Calculated properties

InP, point defect Ag_{i} | r2SCAN+rVV10 with HSE06 band edges + a hydrogenic model with r2SCAN's band mass (remark: a lower state may be missing; less sure for a partly filled d or f shell) | (1+/0) level relative to the valence band maximum 1.41 eV | donor ionization energy (1+/0) 0.01 eV